Formula & Space group & System & Method & Result \\
\hline
TaNi3Al2 & P4/mmm & - & DFT (PBEsol) & atomic volume 12.4 Å³ per atom \\
In2PAs & Pca21 & - & HSE06 hybrid DFT & calculated energy separation between the highest filled and lowest empty states 0.099 eV \\
GaAl5P5As & Pm & - & HSE06 hybrid DFT & calculated widest gap in the density of states around EF 2.136 eV; calculated energy separation between the highest filled and lowest empty states 2.136 eV \\
ClCsHRb (11-20) surface & R3m & 9.1 Å thick & HSE06 hybrid DFT & calculated direct band gap 3.558 eV \\